Compound  Symmetry  System  Theory  Remark  Result  experimental value
BaSrY₂Se₆  Cm, monoclinic  -  r²SCAN  -  electron effective mass 1.50 electron masses  -
ordered Sr₂Zn₀.₅Cd₀.₅  Cmmm, orthorhombic  -  HSE06  -  calculated band gap 0.00 eV  -
Mg₂RuIn₃  R3̄m, rhombohedral  -  PBEsol  -  elastic Debye temperature 286.1 K  -
Cd₃Be₂S₄Te  R3m, rhombohedral  -  PET-OMat-S+D3(BJ) (machine-learned potential)  -  elastic constant C44 12.25 GPa; Poisson's ratio (Hill average) 0.374; longitudinal speed of sound in a polycrystal 4.297 km/s; transverse speed of sound in a polycrystal 1.930 km/s; elastic Debye temperature 231.0 K  -
Al₃PAsSb  C222, orthorhombic  -  PBEsol  doubtful  mean electronic relative permittivity 10.18; mean lattice thermal conductivity at 300 K 21.78 W/(m K); mean lattice thermal conductivity at 300 K with a single isotope of each element 22.03 W/(m K); long-wavelength refractive index (mean over directions) 3.191  -
MgSnO₃  Pm3̄m, cubic  -  HSE06  -  calculated smallest direct gap 3.667 eV  -
YBiO₂I₂  P4mm, tetragonal  +3% biaxial strain in the (001) plane  G0W0+BSE  -  refractive index at 589 nm with excitons 2.571  -
Zn₃CdSSe₂Te  P1, triclinic  +1.6% uniaxial strain along [001]  HSE06  -  calculated smallest direct gap 1.957 eV  -
LiAuH₂  R3̄m, rhombohedral  -2% uniaxial strain along [11-20]  PBEsol+D3  -  lowest optical phonon at the zone centre (negative if imaginary) 266.6 cm⁻¹  -
chalcopyrite AgGaTe₂  -  -2.25% uniaxial strain along [110], other dimensions held  PBEsol  -  lowest optical phonon at the zone centre (negative if imaginary) 27.89 cm⁻¹  -
ScInSSe  R3m, rhombohedral  -  PBEsol  -  shear modulus (Hill average) 24.99 GPa; Young's modulus (Hill average) 63.21 GPa; elastic constant C11 80.95 GPa; elastic constant C12 23.75 GPa; elastic constant C13 24.70 GPa; elastic constant C33 95.61 GPa  -
Mo₂Ru  I4/mmm, tetragonal  on the lattice of Ta2Ru  PBEsol  doubtful  resistivity times mean free path, ρλ (along c) 6.870 10⁻¹⁶ Ω m²  -
Sr₃Al₂O₆  I4/mmm, tetragonal  -  r2SCAN+rVV10  -  formation energy -3.24 eV per atom  Sr3Al2O6 (Pa-3): formation enthalpy -844.79 kcal/mol (298 K)
Na₂InSbI₅Br  P1, triclinic  -  MS2  doubtful: it includes the strain energy of another functional's geometry  formation energy -0.88 eV per atom  -
PdNi₂AgSn₂  Cmmm, orthorhombic  +1.6% biaxial strain in the (100) plane  HSE06  -  calculated band gap 0.00 eV  -
Cd₂Hg₂ZnTe₅  Cm, monoclinic  -  r2SCAN+SOC  -  volume 33.7 Å³ per atom  -